At the LAK on r2SCAN geometries level, an O atom (bonded to 1 In, 1 Ga and 1 Zn; to 1 In and 2 Ga without the defect; 3.88 Å from the defect) at interstitial H (charge +1; as a hydroxyl; nearest metals Ga at 2.4 Å, Ga at 2.5 Å, Zn at 2.9 Å, Zn at 3.1 Å and Ga at 3.2 Å) in low-density a-InGaZnO4 (ρ = 5.24 g/cm³) (remark: such values missed their lab check; a learned potential made the glass) shows a ¹⁷O C_Q of 2.90 MHz.